DFT results

an InPd2Y2(100) slab in No. 127 (15.3 Å thin film) was studied in HISS (remark: doubtful: it includes the strain energy of another functional's geometry), where its E_surf equals 1.40 J/m^2. Within HSE06 hybrid DFT, an As atom occupying a Si lattice site (As_{Si}) (site 3 of 5) in CSi5 in No. 10 (1 of 20 replaced) is found to have a mean density of states in a window of roughly ±0.4 eV centred on EF of 0.079 states/eV per atom.